rhombohedral HgZnTeSe (space group R3m, No. 160), element: Hg by r2SCAN+rVV10, harmonic => root-mean-square displacement of Hg along one axis at 298 K by r2SCAN 0.191 Å
CuAlSeS (space group I212121) by r2SCAN+rVV10 => bulk modulus 83 GPa
cubic NaWO3 by r2SCAN+DMFT at 600 K (remark: with mostly assumed scattering) => paramagnet's electronic thermal conductivity at 600 K by DMFT 46.0 W/(m K)
Y2CuGe (space group Amm2) by r²SCAN => bulk modulus 78 GPa